Simulation summary

PET-OMat-S (machine-learned potential) predicts that defect chalcopyrite ZnAl<sub>2</sub>Se<sub>4</sub> has a min. optical phonon freq. at Γ (imag. as negative) of 79.60 cm-1. PET-OMat-S (machine-learned potential) predicts that AlBAsSb (R3m, no. 160) has a min. optical phonon freq. at Γ (imag. as negative) of 44.98 cm-1. GGA-PBEsol predicts that Hg2SeTe (P3m1) has a min. optical phonon freq. at Γ (imag. as negative) of 18.06 cm-1. SevenNet-l3i5 (machine-learned potential) gives W<sub>3</sub>SeO<sub>12</sub> (Pmm2, no. 25) a min. optical phonon freq. at Γ (imag. as negative) of -100.4 cm-1. GFN1-xTB (tight binding) predicts that Si<sub>3</sub>Ge<sub>2</sub>Sn (P3m1, no. 156) (+3.6% biaxial strain in the (0001) plane, other dimensions held) has a min. optical phonon freq. at Γ (imag. as negative) of 46.18 cm-1. r2SCAN meta-GGA predicts that B2 RuAl (Pm-3m) (+1.2% biaxial strain in the (001) plane) has a min. optical phonon freq. at Γ (imag. as negative) of 313.8 cm-1. r2SCAN meta-GGA predicts that L10 PdZn (+1.6% uniaxial strain along [001]) (remark: doubtful) has a min. optical phonon freq. at Γ (imag. as negative) of 153.3 cm-1. GGA-PBEsol predicts that TiO<sub>2</sub> (Fd-3m, no. 227) (-2.25% biaxial strain in the (110) plane) (remark: doubtful) has a min. optical phonon freq. at Γ (imag. as negative) of -76.15 cm-1. r2SCAN meta-GGA gives L10 PdPt (P4/mmm, no. 123) a min. optical phonon freq. at Γ (imag. as negative) of 145.1 cm-1. GGA-PBEsol gives ordered Mg<sub>0.5</sub>Zn<sub>0.5</sub>Se (P-4m2, no. 115) a min. optical phonon freq. at Γ (imag. as negative) of 71.52 cm-1, a direction-averaged optical dielectric constant of 5.935 and a zero-frequency electronic refractive index (directional average) of 2.436. PET-MAD-S 1.6 (machine-learned potential) predicts that magnesite (MgCO<sub>3</sub>) (R-3c, no. 167) (+3% biaxial strain in the (0001) plane, other dimensions held) has a min. optical phonon freq. at Γ (imag. as negative) of 190.9 cm-1. GGA-PBE gives LuGaYN3 (Imm2) a min. optical phonon freq. at Γ (imag. as negative) of -192.5 cm-1, a direction-averaged optical dielectric constant of 9.490 and a zero-frequency electronic refractive index (directional average) of 3.080.